{"compound": "SrCaO4", "space_group": "C2/m", "method": "DFT-PBEsol", "volume [Å3/atom]": 13.5}
{"compound": "Ta3Nb5P8", "space_group": "P1, triclinic", "system": "Nb_Ta^0 defect (site 1 of 2), vs. pure elements, 32 atoms/cell", "method": "PET-OMAD-S (machine-learned potential)", "formation enthalpy [eV]": -0.13}
{"compound": "Zr4CuGa", "space_group": "P4/mcc, tetragonal", "method": "DFT-r2SCAN", "cell length a [Å]": 6.720, "c-axis length [Å]": 5.252, "mass per unit volume [g/cm3]": 6.975, "nearest-neighbor distance averaged over all atoms [Å]": 2.768, "shortest interatomic distance [Å]": 2.626}
{"compound": "Y4Fe4InGa", "space_group": "C2/m, monoclinic", "method": "optB86b-vdW", "remark": "doubtful: it includes the strain energy of another functional's geometry", "heat of formation [eV/atom]": -0.26}
{"compound": "GaAl2P3", "space_group": "P31m", "system": "(10-10) surface, 5.8 Å film", "method": "DFT-HSE06", "electron affinity χ [eV]": 4.27}
{"compound": "Cr3N2", "system": "(0001) film, film thickness ~7 Å", "method": "PBEsol+DMFT", "maximum dynamically screened moment of a d shell in the paramagnetic state [Bohr magnetons]": 0.577, "largest equal-time local magnetic moment of any d shell [Bohr magnetons]": 2.081, "quasiparticle mass enhancement": 1.613}
{"compound": "HfZrS3Te", "space_group": "Pm, monoclinic", "system": "sheet, layer count 2", "method": "TM", "remark": "doubtful", "ionization energy [eV]": 5.02}
{"compound": "rock salt MgO", "system": "Pd_Mg defect, substitution level 1/27", "lab value": "undoped MgO (Fm-3m): band gap 7.7 eV (approximate)", "method": "optB86b-vdW+U", "remark": "doubtful", "computed largest spacing between adjacent energy levels near the Fermi level [eV]": 1.750}
{"compound": "CoPt2O6", "space_group": "P-31m, trigonal", "system": "(10-11) surface, 12.0 Å thick film", "method": "DFT-PBEsol", "remark": "doubtful", "surface energy γ [J/m^2]": 0.98}
{"compound": "Mg3Zn4Se7", "space_group": "R3m", "system": "Al substituting for Zn (site 3 of 4), 8.33% Al", "method": "DFT-HSE06", "remark": "doubtful: the k-mesh, or the interpolation on it, may be too coarse", "computed largest spacing between adjacent energy levels near the Fermi level [eV]": 2.500}
{"compound": "Mg2Zn5O7", "space_group": "R-3m, rhombohedral", "system": "Al_Zn defect (site 2 of 3), doped with 20% aluminum", "method": "DFT-r2SCAN", "cell length a [Å]": 2.956, "c-axis length [Å]": 57.72, "doped-site bond distance d_avg, averaged over the 6 nearest neighbours [Å]": 1.990, "ΔV/V (per-atom volumes) [%]": 8.031}
{"compound": "NiOsAl4B4", "space_group": "P4/m", "method": "HSE12+SOC", "remark": "doubtful: it includes the strain energy of another functional's geometry", "mixing enthalpy with respect to P4/mbm NiAl2B2 and P4/mbm OsAl2B2 [meV atom⁻¹]": 0.204}
{"compound": "TiVGe", "space_group": "I4/mmm, tetragonal", "system": "Ti_Ge^0 defect, vs. pure elements, 30 atoms/cell", "method": "SevenNet-l3i5 (machine-learned potential)", "formation enthalpy [eV]": 2.83}
{"compound": "Sr2PdTeO6", "space_group": "C2/m, monoclinic", "method": "DFT-HSE06", "computed largest spacing between adjacent energy levels near the Fermi level [eV]": 3.237, "computed E_LUMO − E_HOMO [eV]": 3.237}
{"compound": "Mg2GaAl3O8", "space_group": "R3m, rhombohedral", "method": "DFT (LDA)", "computed energy gap [eV]": 3.55}
{"compound": "SrAl", "space_group": "R-3m, rhombohedral", "system": "(11-20) surface, 11.2 Å thick film", "method": "DFT-PBEsol", "electronic density of states near the Fermi level (within about 0.2 eV) [states/eV per atom]": 0.931}
{"compound": "CaMg2ZnN", "space_group": "P4/mmm, tetragonal", "method": "DFT-r2SCAN", "electronic density of states near the Fermi level (within about 0.4 eV) [states/eV per atom]": 0.429}
{"compound": "Ag2AsS3", "space_group": "Imm2, orthorhombic", "system": "(010) surface, 17.1 Å thick film", "method": "DFT (LDA)", "remark": "doubtful: it includes the strain energy of another functional's geometry", "surface energy γ [J/m^2]": 0.32}
{"compound": "CsRb2Ag3P2", "space_group": "R-3m", "method": "PET-OMat-S (machine-learned potential)", "C44 [GPa]": 8.15, "highest phonon frequency at q = 0 for the cell used in the calculation [1/cm]": 293.6, "Hill-averaged Poisson ratio": 0.347, "polycrystalline longitudinal sound velocity [km s⁻¹]": 2.409, "isotropic aggregate V_S [km s⁻¹]": 1.165, "elastic Debye temperature θ_D [K]": 123.9}
{"compound": "W3MoN4", "space_group": "Pmn2_1, orthorhombic", "system": "(110) surface, 8.1 Å thick film", "method": "DFT-HSE06", "electronic density of states near the Fermi level (within about 0.2 eV) [states/eV per atom]": 0.425}
{"compound": "AuCu7", "space_group": "Fm-3m, cubic", "system": "Au_Cu^0 defect (next to 12 Cu), 32-atom supercell", "method": "SOGGA", "remark": "doubtful", "electronic density of states near the Fermi level (within about 0.4 eV) [states/eV per atom]": 0.310}
{"compound": "IrCo4Pt", "space_group": "P-3m1, trigonal", "system": "(10-10) surface, 4.5 Å thick film", "method": "DFT-HSE06", "magnetic moment per atom [Bohr magnetons per atom]": 1.58}
{"compound": "AgZn2Ga", "space_group": "P4/mmm", "system": "(110) surface, 4.8 Å film", "method": "DFT-HSE06", "computed energy gap [eV]": 0.00}
{"compound": "Cd2Hg4Zn6Te5Se7", "space_group": "C2, monoclinic", "method": "DFT-r2SCAN", "electron effective mass m* [m₀]": 0.06}
{"compound": "Mn2Ni9Sb", "space_group": "P4/mmm, tetragonal", "method": "DFT-PBEsol", "electronic density of states near the Fermi level (within about 0.4 eV) [states/eV per atom]": 0.997, "spin polarization P close to the Fermi level [%]": 9.34, "maximum spin magnetic moment on a single atom [Bohr magnetons]": 3.149}
{"compound": "Sr3Ga3Ge2TaO14", "space_group": "P321, trigonal", "system": "Si_Ga defect, substitution level 1/6", "method": "DFT-r2SCAN", "energy of substitution [eV]": -0.46}
{"compound": "β-HgS", "space_group": "F-43m, cubic", "system": "Ni_Hg defect, substitution level 1/16", "method": "DFT-r2SCAN", "maximum spin magnetic moment on a single atom [Bohr magnetons]": 1.311}
{"compound": "TiHf2NbC4", "space_group": "P2/m", "system": "neutral Hf-on-Nb antisite, 32-atom cell, from the pure elements", "method": "DFT-r2SCAN", "formation enthalpy [eV]": -0.63}
{"compound": "Nb4GeSe8", "space_group": "C2/m, monoclinic", "method": "DFT-HSE06", "remark": "doubtful: it includes the strain energy of another functional's geometry", "heat of formation [eV/atom]": -0.89}
{"compound": "Cu2SnCl6", "space_group": "R-3, rhombohedral", "system": "sheet, 1-layer", "method": "vdW-DF-cx", "ionization energy [eV]": 5.84}
{"compound": "ScGa3Al2N6", "space_group": "P-4m2, tetragonal", "method": "DFT-HSE06", "computed largest spacing between adjacent energy levels near the Fermi level [eV]": 3.653, "computed E_LUMO − E_HOMO [eV]": 3.653}
{"compound": "RbScTe2", "space_group": "P6_3/mmc, hexagonal", "system": "(11-20) surface, 10.6 Å thick film", "method": "DFT-r2SCAN", "surface energy γ [J/m^2]": 0.39}